Computed values

crystal	space group	system	functional	remark	formation energy [eV atom⁻¹]
AuNaTe₄	P2/c	-	r2SCAN	doubtful: it includes the strain energy of another functional's geometry	-0.30
CuCo5O8	F-43m	-	PBEsol	doubtful	-1.03
CdMnZnTe₃	Imm2	-	LDA	-	-0.03
VNbS₄	P-6m2	-	rVV10	-	-1.05
In₆AsSb₅	P3m1	-	r2SCAN	-	-0.25
cubic perovskite BaSnO₃	-	started as Pm-3m	TPSS	doubtful: it includes the strain energy of another functional's geometry	-2.27
ScBi₂AlO₆	R-3	-	MACE-MPA-0 (machine-learned potential)	-	-2.35
CuMnRh₂F₁₂	P-1	-	PBE	not the ground state	-1.74
Na₂CoInF₇	Ima2	-	PBE+U	-	-2.79
CuAlTe2	R3m	-	PET-MAD-S 1.6 (machine-learned potential)	-	-0.37
Ba₂ZrHfO₆	P4/mmm	-	PBE	-	-3.34
PbCdS₂	R3m	-	PBE	-	-0.47